Calculated properties

r2SCAN meta-GGA run on hexagonal Ti₄InGaC₂ in P6̄m2 finished: electron occupation of the 4s subshell per gallium atom = 1.3, barycentre of the filled part of the Ga 4s band referenced to the Fermi energy = -5.81 eV, electron occupation of the 4p subshell per gallium atom = 2.3, barycentre of the filled part of the Ga 4p band referenced to the Fermi energy = -2.38 eV, electron occupation of the 2p subshell per carbon atom = 3.4, barycentre of the filled part of the C 2p band referenced to the Fermi energy = -3.46 eV
r2SCAN meta-GGA run on tetragonal HoGa₆ in P4/nbm finished: electron occupation of the 5d subshell per holmium atom = 2.2, barycentre of the filled part of the Ho 5d band referenced to the Fermi energy = -2.65 eV, electron occupation of the 4s subshell per gallium atom = 1.0, barycentre of the filled part of the Ga 4s band referenced to the Fermi energy = -6.55 eV, electron occupation of the 4p subshell per gallium atom = 2.0, barycentre of the filled part of the Ga 4p band referenced to the Fermi energy = -3.94 eV
r2SCAN meta-GGA run on Sr2CrN3 in P-1 finished: electron occupation of the 3d subshell per chromium atom = 4.4, normalized first moment of the occupied Cr 3d projected density of states about the VBM = -3.64 eV, electron occupation of the 2p subshell per nitrogen atom = 4.3, normalized first moment of the occupied N 2p projected density of states about the VBM = -3.15 eV
r2SCAN meta-GGA run on orthorhombic La₂Ni₅Zn₅ in Pmmm finished: electron occupation of the 5d subshell per lanthanum atom = 2.7, barycentre of the filled part of the La 5d band referenced to the Fermi energy = -2.56 eV, electron occupation of the 4f subshell per lanthanum atom = 0.2, barycentre of the filled part of the La 4f band referenced to the Fermi energy = -1.83 eV, electron occupation of the 3d subshell per nickel atom = 9.0, barycentre of the filled part of the Ni 3d band referenced to the Fermi energy = -1.72 eV
r2SCAN meta-GGA run on tetragonal PtAuGa₄ in P4/mmm finished: electron occupation of the 4p subshell per gallium atom = 2.0, barycentre of the filled part of the Ga 4p band referenced to the Fermi energy = -3.98 eV
r2SCAN meta-GGA run on monoclinic Y₄GaSn in C2/c finished: electron occupation of the 4d subshell per yttrium atom = 2.0, barycentre of the filled part of the Y 4d band referenced to the Fermi energy = -1.43 eV, electron occupation of the 4s subshell per gallium atom = 1.1, barycentre of the filled part of the Ga 4s band referenced to the Fermi energy = -6.25 eV, electron occupation of the 4p subshell per gallium atom = 2.5, barycentre of the filled part of the Ga 4p band referenced to the Fermi energy = -1.73 eV
r2SCAN meta-GGA run on cubic FeSi₆₄ in P4̄3m finished: electron occupation of the 3d subshell per iron atom = 7.1, normalized first moment of the occupied Fe 3d projected density of states about the VBM = -1.67 eV, electron occupation of the 3p subshell per silicon atom = 2.8, normalized first moment of the occupied Si 3p projected density of states about the VBM = -3.90 eV
r²SCAN+rVV10 run on monoclinic C₈H₁₆N₂S₄ in P2₁/c finished: electron occupation of the 3p subshell per sulfur atom = 4.1, normalized first moment of the occupied S 3p projected density of states about the VBM = -2.02 eV
r²SCAN+U run on triclinic Ca₃LaCr₂Ti₂O₁₂ in P1 finished: electron occupation of the 3d subshell per titanium atom = 1.9, normalized first moment of the occupied Ti 3d projected density of states about the VBM = -4.03 eV, electron occupation of the 2p subshell per oxygen atom = 5.0, normalized first moment of the occupied O 2p projected density of states about the VBM = -3.10 eV
r2SCAN meta-GGA run on hexagonal WMnP₂ in P6₃/mmc finished: electron occupation of the 5d subshell per tungsten atom = 5.2, barycentre of the filled part of the W 5d band referenced to the Fermi energy = -3.62 eV, electron occupation of the 3d subshell per manganese atom = 5.8, barycentre of the filled part of the Mn 3d band referenced to the Fermi energy = -2.79 eV, electron occupation of the 3p subshell per phosphorus atom = 3.7, barycentre of the filled part of the P 3p band referenced to the Fermi energy = -4.80 eV
r2SCAN meta-GGA run on LaNi2Al9 in P6/mmm finished: electron occupation of the 5d subshell per lanthanum atom = 2.2, barycentre of the filled part of the La 5d band referenced to the Fermi energy = -2.30 eV, electron occupation of the 4f subshell per lanthanum atom = 0.2, barycentre of the filled part of the La 4f band referenced to the Fermi energy = -1.42 eV, electron occupation of the 3d subshell per nickel atom = 8.9, barycentre of the filled part of the Ni 3d band referenced to the Fermi energy = -3.37 eV
r2SCAN meta-GGA run on YCuOS in Pmmn finished: electron occupation of the 4d subshell per yttrium atom = 1.3, normalized first moment of the occupied Y 4d projected density of states about the VBM = -4.78 eV, electron occupation of the 3d subshell per copper atom = 9.8, normalized first moment of the occupied Cu 3d projected density of states about the VBM = -1.96 eV, electron occupation of the 2p subshell per oxygen atom = 4.9, normalized first moment of the occupied O 2p projected density of states about the VBM = -4.60 eV
r2SCAN meta-GGA run on tetragonal BaAuIn₂Si in I4mm finished: electron occupation of the 5p subshell per barium atom = 6.0, barycentre of the filled part of the Ba 5p band referenced to the Fermi energy = -13.74 eV, electron occupation of the 5d subshell per gold atom = 9.6, barycentre of the filled part of the Au 5d band referenced to the Fermi energy = -5.03 eV, electron occupation of the 5s subshell per indium atom = 1.3, barycentre of the filled part of the In 5s band referenced to the Fermi energy = -5.35 eV
r²SCAN+U run on PuNbO4 in C2/c finished: electron occupation of the 6d subshell per plutonium atom = 1.1, normalized first moment of the occupied Pu 6d projected density of states about the VBM = -5.36 eV, electron occupation of the 5f subshell per plutonium atom = 5.2, normalized first moment of the occupied Pu 5f projected density of states about the VBM = -0.71 eV, electron occupation of the 4d subshell per niobium atom = 2.6, normalized first moment of the occupied Nb 4d projected density of states about the VBM = -5.82 eV
r²SCAN+rVV10 run on Ca5Sb4 in Cmce finished: electron occupation of the 5s subshell per antimony atom = 1.8, barycentre of the filled part of the Sb 5s band referenced to the Fermi energy = -8.95 eV, electron occupation of the 5p subshell per antimony atom = 4.7, barycentre of the filled part of the Sb 5p band referenced to the Fermi energy = -2.10 eV
r2SCAN meta-GGA run on cubic CaPdAgIn in F4̄3m finished: electron occupation of the 4d subshell per palladium atom = 9.5, barycentre of the filled part of the Pd 4d band referenced to the Fermi energy = -2.72 eV, electron occupation of the 4d subshell per silver atom = 9.8, barycentre of the filled part of the Ag 4d band referenced to the Fermi energy = -5.20 eV, electron occupation of the 5s subshell per indium atom = 1.4, barycentre of the filled part of the In 5s band referenced to the Fermi energy = -5.68 eV
r2SCAN meta-GGA run on triclinic YbBe₂H₆ in P1̄ finished: electron occupation of the 5d subshell per ytterbium atom = 1.3, barycentre of the filled part of the Yb 5d band referenced to the Fermi energy = -5.83 eV, electron occupation of the 4f subshell per ytterbium atom = 13.9, barycentre of the filled part of the Yb 4f band referenced to the Fermi energy = -0.21 eV, electron occupation of the 1s subshell per hydrogen atom = 1.0, barycentre of the filled part of the H 1s band referenced to the Fermi energy = -5.92 eV
r2SCAN meta-GGA run on ScPt in Pnma finished: electron occupation of the 3d subshell per scandium atom = 1.8, barycentre of the filled part of the Sc 3d band referenced to the Fermi energy = -2.63 eV, electron occupation of the 5d subshell per platinum atom = 9.0, barycentre of the filled part of the Pt 5d band referenced to the Fermi energy = -3.65 eV
r²SCAN+rVV10 run on Hg5Sb2Br5 in P-1 finished: electron occupation of the 5d subshell per mercury atom = 10, barycentre of the filled part of the Hg 5d band referenced to the Fermi energy = -6.74 eV, electron occupation of the 5s subshell per antimony atom = 1.9, barycentre of the filled part of the Sb 5s band referenced to the Fermi energy = -9.35 eV, electron occupation of the 5p subshell per antimony atom = 3.1, barycentre of the filled part of the Sb 5p band referenced to the Fermi energy = -3.65 eV
r²SCAN+rVV10 run on monoclinic C₁₄H₁₂N₂O₃ in Cc finished: electron occupation of the 2p subshell per carbon atom = 2.7, normalized first moment of the occupied C 2p projected density of states about the VBM = -5.15 eV, electron occupation of the 1s subshell per hydrogen atom = 0.7, normalized first moment of the occupied H 1s projected density of states about the VBM = -5.91 eV, electron occupation of the 2p subshell per oxygen atom = 4.4, normalized first moment of the occupied O 2p projected density of states about the VBM = -4.88 eV
r2SCAN meta-GGA run on rhombohedral Sr₂CuO₂I in R3̄m finished: electron occupation of the 3d subshell per copper atom = 9.5, normalized first moment of the occupied Cu 3d projected density of states about the VBM = -1.26 eV, electron occupation of the 2p subshell per oxygen atom = 5.3, normalized first moment of the occupied O 2p projected density of states about the VBM = -2.57 eV, electron occupation of the 5p subshell per iodine atom = 5.7, normalized first moment of the occupied I 5p projected density of states about the VBM = -2.48 eV
r2SCAN meta-GGA run on monoclinic Ba₂Mg₃Ga₂ in C2/m finished: electron occupation of the 5p subshell per barium atom = 6.0, barycentre of the filled part of the Ba 5p band referenced to the Fermi energy = -14.03 eV, electron occupation of the 4s subshell per gallium atom = 1.7, barycentre of the filled part of the Ga 4s band referenced to the Fermi energy = -5.91 eV, electron occupation of the 4p subshell per gallium atom = 3.4, barycentre of the filled part of the Ga 4p band referenced to the Fermi energy = -1.65 eV
r2SCAN meta-GGA run on ScTa5C5 in C2/m finished: electron occupation of the 3d subshell per scandium atom = 1.9, electron occupation of the 5d subshell per tantalum atom = 3.7, electron occupation of the 2p subshell per carbon atom = 3.4, barycentre of the filled part of the C 2p band referenced to the Fermi energy = -4.23 eV
r2SCAN meta-GGA run on cubic La₄Pd₁₂Ge in Im3̄m finished: electron occupation of the 4s subshell per germanium atom = 1.3, barycentre of the filled part of the Ge 4s band referenced to the Fermi energy = -9.72 eV, electron occupation of the 4p subshell per germanium atom = 2.9, barycentre of the filled part of the Ge 4p band referenced to the Fermi energy = -3.62 eV
r²SCAN+rVV10 run on rhombohedral Tl₈SI₃Cl₃ in R3̄m finished: electron occupation of the 6s subshell per thallium atom = 1.9, normalized first moment of the occupied Tl 6s projected density of states about the VBM = -4.26 eV, electron occupation of the 6p subshell per thallium atom = 0.9, electron occupation of the 3p subshell per sulfur atom = 4.6, normalized first moment of the occupied S 3p projected density of states about the VBM = -1.59 eV, electron occupation of the 5p subshell per iodine atom = 5.2
r²SCAN+rVV10 run on orthorhombic germanous oxide (GeO) in Pbcm finished: electron occupation of the 4s subshell per germanium atom = 1.5, normalized first moment of the occupied Ge 4s projected density of states about the VBM = -5.25 eV, electron occupation of the 4p subshell per germanium atom = 1.3, normalized first moment of the occupied Ge 4p projected density of states about the VBM = -3.54 eV, electron occupation of the 2p subshell per oxygen atom = 4.9, normalized first moment of the occupied O 2p projected density of states about the VBM = -4.44 eV
r²SCAN+U run on cubic Li₆NiF₈ in Fm3̄m finished: electron occupation of the 3d subshell per nickel atom = 8.2, normalized first moment of the occupied Ni 3d projected density of states about the VBM = -1.63 eV, electron occupation of the 2p subshell per fluorine atom = 5.8, normalized first moment of the occupied F 2p projected density of states about the VBM = -2.99 eV
r²SCAN+rVV10 run on monoclinic Y₄GeBi₂Se in P2/m finished: electron occupation of the 4d subshell per yttrium atom = 2.0, electron occupation of the 4s subshell per germanium atom = 1.4, barycentre of the filled part of the Ge 4s band referenced to the Fermi energy = -8.00 eV, electron occupation of the 4p subshell per germanium atom = 3.3, barycentre of the filled part of the Ge 4p band referenced to the Fermi energy = -1.58 eV, electron occupation of the 6s subshell per bismuth atom = 1.6
r²SCAN+rVV10 run on monoclinic C₁₂H₁₁N₃O in P2₁ finished: electron occupation of the 2p subshell per nitrogen atom = 3.2, normalized first moment of the occupied N 2p projected density of states about the VBM = -5.50 eV
r²SCAN+rVV10 run on C13H12N2O2 in P21 finished: electron occupation of the 2p subshell per carbon atom = 2.8, normalized first moment of the occupied C 2p projected density of states about the VBM = -5.03 eV, electron occupation of the 1s subshell per hydrogen atom = 0.7, normalized first moment of the occupied H 1s projected density of states about the VBM = -6.08 eV, electron occupation of the 2p subshell per oxygen atom = 4.4, normalized first moment of the occupied O 2p projected density of states about the VBM = -4.29 eV
r2SCAN meta-GGA run on La2IrPt3Sn4 in P-4m2 finished: electron occupation of the 5d subshell per platinum atom = 9.0, barycentre of the filled part of the Pt 5d band referenced to the Fermi energy = -3.73 eV, electron occupation of the 5s subshell per tin atom = 1.4, barycentre of the filled part of the Sn 5s band referenced to the Fermi energy = -8.11 eV, electron occupation of the 5p subshell per tin atom = 2.7, barycentre of the filled part of the Sn 5p band referenced to the Fermi energy = -3.55 eV
r2SCAN meta-GGA run on Li6NI2Br in I4/m finished: electron occupation of the 2p subshell per nitrogen atom = 5.1, normalized first moment of the occupied N 2p projected density of states about the VBM = -0.18 eV, electron occupation of the 5p subshell per iodine atom = 5.6, normalized first moment of the occupied I 5p projected density of states about the VBM = -2.97 eV, electron occupation of the 4p subshell per bromine atom = 5.7, normalized first moment of the occupied Br 4p projected density of states about the VBM = -3.72 eV